Formula & Space group & Method & Remark & Net magnetic moment [μB per atom] \\
\hline
Y$_3$FeIn$_5$ & P$\bar{6}$2m & PBEsol & not the ground state & 0.2 \\